DFT results

Calculations on Ni5Pd3Au6Al2 (C2) with r²SCAN yield a mixing enthalpy with respect to I4/mmm Pd4Au3Al and I4/mmm Ni4Au3Al of 24.14 meV/atom.